bare TiN(100) surface, reaction C6H9* + H2 → BuCCH + H* at a full inhibitor layer of 1-hexyne (bound by BuCCH → C6H9* + ½ H2; 5.6 per nm²), in-plane cell area 1.78 nm² by rev-vdW-DF2//r2SCAN+rVV10 (remark: r2SCAN+rVV10 missed its lab check on layers' densities and losses) => activation barrier relative to the adsorbed state 0.63 eV, transition-state level, with the zero of energy at the separated reactants 0.34 eV, reaction energy from the separated reactants to the adsorbed products 0.19 eV, reaction energy including product desorption, relative to the separated reactants 1.41 eV, reaction energy from the separated reactants to the separated products, with the surface annealed 0.91 eV, desorption energy of the gaseous by-product 1.22 eV